First-principles data

[HSE06+D3] GaBr2I in No. 2, at 8 GPa: longest Ga bond length in the first coordination shell = 2.272 Å, volumetric strain = -32.80 %
[DFT (r2SCAN)] V3Zn6Al2Ga in No. 12, at 4 GPa: longest Ga bond length in the first coordination shell = 2.687 Å, volumetric strain = -2.781 %